{"formula": "Ta2WO8", "sg": "Cm, #8", "xc": "r2SCAN meta-GGA", "remark": "without LO-TO splitting", "highest Γ-point phonon frequency [cm-1]": 998}
{"formula": "Ti5Mo3", "sg": "Cmmm, #65", "xc": "DFT (PBEsol)", "remark": "without LO-TO splitting", "highest Γ-point phonon frequency [cm-1]": 286}
{"formula": "In5GaN6", "sg": "P2/m, #10", "xc": "DFT (PBEsol)", "remark": "without LO-TO splitting", "highest Γ-point phonon frequency [cm-1]": 571}
{"formula": "ZrMoZn4", "sg": "F-43m, #216", "xc": "PET-OMat-S (machine-learned potential)", "remark": "without LO-TO splitting", "highest Γ-point phonon frequency [cm-1]": 311}